Computed values

[DFT (PBE)] Na3AgC2O6 (No. 187) (remark: doubtful: the cell and its end members may not have kept one structure): enthalpy of mixing ΔH_mix from the P63/mmc end members Na2CO3 and Ag2CO3 = -11.08 meV/atom